Simulation summary

Task: estimate the hybrid DFT (HSE06) result for B on Ga's site next to Ga on As's site in zinc-blende GaAs [F-43m] (charge +1, spin 1/2, about Cs symmetry, nucleus: Ga with 1 B at 2.09 Å and 2 Ga at 2.57 Å, part of the defect and with the most spin) (remark: probably depends on the cell's size; the isotropic part lacks core polarization).
Answer: principal ⁶⁹Ga hyperfine value (smallest in size) 69.1 MHz, principal ⁶⁹Ga hyperfine value (middle in size) -154 MHz and principal ⁶⁹Ga hyperfine value (largest in size) -171 MHz

Task: estimate the hybrid DFT (HSE06) result for Mn on Ga's site next to Sn on Ga's site in wurtzite GaN [P63mc] (charge +1, spin 2, about C1 symmetry, nucleus: Ga with 4 N at 1.94 to 1.95 Å, 3.18 Å from the atom with the most spin) (remark: the isotropic part lacks core polarization).
Answer: principal ⁶⁹Ga hyperfine value (smallest in size) 15.0 MHz, principal ⁶⁹Ga hyperfine value (middle in size) 15.5 MHz and principal ⁶⁹Ga hyperfine value (largest in size) 18.9 MHz

Q: What does hybrid DFT (HSE06) give for the C-Fe pair (CO–FeGa) in β-gallium oxide (charge +1, spin 2, on the Ga site with 6 O at a mean 2.00 Å and the O site with 3 Ga at a mean 1.87 Å, about Cs symmetry, nucleus: Ga with 4 O at 1.83 to 1.86 Å, 3.35 Å from the atom with the most spin, mean of 2 alike) (remark: may be spin-contaminated; the isotropic part lacks core polarization)?
A: The principal ⁶⁹Ga hyperfine value (smallest in size) is 7.17 MHz, the principal ⁶⁹Ga hyperfine value (middle in size) is 7.74 MHz and the principal ⁶⁹Ga hyperfine value (largest in size) is 10.3 MHz.